DFT results

* Sn4Ge2S3Te3 (P2/m): PET-MAD-S 1.6 (machine-learned potential) formation energy -0.18 eV/atom
* LiZnBN<sub>2</sub> (I-4m2): HSE formation energy -0.64 eV/atom
* Ta<sub>6</sub>O (C2/m): r²SCAN formation energy -0.60 eV/atom
* Y2Ni2CGe2 (C2/m): MACE-MPA-0 (machine-learned potential) formation energy -0.64 eV/atom